Simulation summary

CHOH adsorbed on Ru(0001) precovered with 0.6 cymene per nm² (1.59 nm² cell, cymene: p-cymene) was studied in rev-vdW-DF2 (remark: an adsorbed state may be short-lived), where its d(C_ads–Ru_surf), shortest equals 2.06 Å, its d(O_ads–Ru_surf), shortest equals 2.22 Å, its r(C–H) within the adsorbate equals 1.10 Å, its r(C–O) within the adsorbate equals 1.48 Å and its r(O–H) within the adsorbate equals 0.98 Å.